compound	system	method	(+1/0) charge transition level above the VBM [eV]	(+1/0) charge transition level below the CBM [eV]
sphalerite-type CdSe	substitutional F impurity at the Se site	DD-RSH-CAM	2.00	0.01